Calculated properties

According to PBEsol, a neutral In monovacancy (V_In) (site 2 of 5) in In5NP4 (space group No. 8) (30-atom supercell) (remark: doubtful: the moment doesn't fit the electron count, so bands are partly filled on this k-mesh) has a net spin magnetic moment per cell of 0.777 μB and a maximum site-projected spin moment of 0.125 μB.
At the TASK level, a Cu atom occupying an In lattice site (Cu_In) in rhombohedral indium sesquioxide (1/12 substitution) shows a net spin magnetic moment per cell of 2 μB and a maximum site-projected spin moment of 0.927 μB.
At the HSE12 level, a neutral As monovacancy (V_As) (site 2 of 2) in ordered In0.75Al0.25P0.75As0.25 (space group No. 8) (32-atom supercell) (remark: doubtful) shows a net spin magnetic moment per cell of 0.500 μB and a maximum site-projected spin moment of 0.054 μB.
According to r2SCAN, a Ti atom occupying a vanadium lattice site (Ti_V) in Ca3VN3 (space group No. 63) (1/4 substitution) has a net spin magnetic moment per cell of 1 μB and a maximum site-projected spin moment of 0.332 μB.